DFT results

Within r2SCAN, RuRhFe2P4 [Pm] is found to have a DOS near EF (about ±0.4 eV) of 0.312 states/eV per atom, a spin polarization around the Fermi energy of 3.18 % and a maximum local spin moment of 0.790 Bohr magnetons.
A neutral Bi vacancy in SrGaBi [Pnma] (24-atom cell) was studied in PBEsol, where its DOS near EF (about ±0.4 eV) equals 0.286 states/eV per atom.
Within r2SCAN, Ni-site Li (Li_Ni) in NiCu3 [I4/mmm, #139] (1/8 substitution) is found to have a DOS near EF (about ±0.4 eV) of 0.497 states/eV per atom.
Within HSE06, a neutral Ca-site vacancy (V_Ca) in CaGeN [P4/nmm, #129] (24-site supercell) is found to have a DOS near EF (about ±0.4 eV) of 0.145 states/eV per atom.
Al-site Sn (Sn_Al) (14-fold site) in CaCu4Al8 [C2/m, #12] (1/16 substitution) was studied in r2SCAN, where its DOS near EF (about ±0.4 eV) equals 0.235 states/eV per atom.
Mo-site Cr (Cr_Mo) (8-fold site) in Ti2Mo3 [R-3m, #166] (1/21 substitution) was studied in r2SCAN, where its DOS near EF (about ±0.4 eV) equals 0.991 states/eV per atom.
Ba-site La (La_Ba) in BaCa2Au2 [Cmc21, #36] (1/6 substitution) was studied in GAM, where its DOS near EF (about ±0.4 eV) equals 0.941 states/eV per atom.
Within r2SCAN, Pd-site Li (Li_Pd) in PdZn7 [Fm-3m, #225] (1/4 substitution) is found to have a DOS near EF (about ±0.4 eV) of 0.271 states/eV per atom.